DFT results

[r2SCAN] Er2CuCd (P4/mmm): D_calc = 9.49 g cm⁻³, energy above the lowest-energy combination of other phases = 5 meV per atom, Fermi-level density of states = 0.57 per eV per atom
[r2SCAN] LaFe2Ge2 (I4/mmm): D_calc = 7.18 g cm⁻³, energy above the lowest-energy combination of other phases = 43 meV per atom, cohesive energy per atom = 4.64 eV/atom, Fermi-level density of states = 0.55 per eV per atom
[Boltzmann equation in PET-MAD, on a structure that the potential relaxed and DFT didn't] Ca3Ga2Ge4O14 (P321), temperature: 300: off-diagonal share of the lattice thermal conductivity at 300 K in an MLIP-based BTE calculation = 47.79 %, 4ph share of the total scattering rate of heat-carrying phonons at 300 K (phonon BTE with an ML potential) = 10.2 %, Λ at κ_cum/κ_L = 0.5 (MLP-based phonon BTE, 300 K) = 1.9 nm, a-axis lattice thermal conductivity at 300 K (BTE, machine-learned potential) = 1.11 W m-1 K-1, lattice contribution to the thermal conductivity along b at 300 K (Boltzmann transport, ML interatomic potential) = 1.11 W m-1 K-1, lattice thermal conductivity along the c axis at 300 K (BTE, MLIP) = 1.75 W m-1 K-1
[the Boltzmann equation for a metal (r²SCAN, scaled by Ziman's formula, with PBEsol's spin-orbit correction)] ThAgSn2 (I4/mmm): phonon-limited resistivity at 77 K from the Ziman formula (r2SCAN, including any spin-orbit correction) = 8.91 μΩ·cm
[AMSET without the carriers' screening of phonons (r²SCAN's bands fitted to HSE06's, with spin-orbit coupling)] Ag2CdSiS4 (Pmn21): relative contribution of polar optical phonons to electron scattering in the pure crystal at 600 K = 93 %, ratio of the maximum n-type power factor along the best axis to the worst-axis power factor at the same carrier concentration (AMSET, 600 K) = 1.2, n-type PF_max at 600 K (AMSET, best axis) = 3.8 μW/(cm K²), n-type electrical conductivity from AMSET at a carrier density of 10¹⁹ cm⁻³ and T = 600 K = 71 S/cm, AMSET carrier mobility at an n-type doping level of 10¹⁹ cm⁻³ and T = 600 K = 44 cm²/(V s)
[vdW-DF3-opt2] 1T-RhTe2: formation energy from the elements = -0.38 eV/atom
[Boltzmann equation in r²SCAN, with Ca's mass set to 87.6] dolomite (CaMg(CO3)2), temperature: 300, mass of: Ca, mass: 87.6: average lattice thermal conductivity at 300 K (BTE, r2SCAN) with the atomic mass of one element changed = 5.78 W m-1 K-1, phonon thermal conductivity κ_ph in the highest-κ direction at 300 K, from the Boltzmann equation with r2SCAN and a modified mass for one element = 6.17 W m-1 K-1, minimum over directions of the lattice thermal conductivity κ_l at 300 K from r2SCAN Boltzmann transport with mass substitution on one element = 4.99 W m-1 K-1, lattice thermal conductivity anisotropy κ_max/κ_min at 300 K with one element's mass changed (BTE, r2SCAN) = 1.24, orientationally averaged lattice thermal conductivity κ_l at 300 K with monoisotopic elements and mass substitution on one species (Peierls–Boltzmann equation, r2SCAN) = 5.83 W m-1 K-1, average frequency-normalised phonon broadening at 300 K from Boltzmann transport in r2SCAN with a modified mass for one element = 2.01 %
[PBEsol+DMFT at 600 K with U = 4 eV and no U on the anions] spinel CoFe2O4 (Fd-3m), u: 4.0, double counting: following, bands: pbesol, kelvin: 600, wavelength: 633: E_g from paramagnetic DMFT optics = 1.5 eV, reflectivity at 633 nm (DMFT) = 21 %, α_DMFT(λ = 633 nm) = 11.5 per μm, photon energy at which an insulator's DMFT absorption coefficient reaches 5 μm⁻¹ = 1.7 eV, solar absorptance α_s of the 200 nm insulating film (DMFT) = 52 %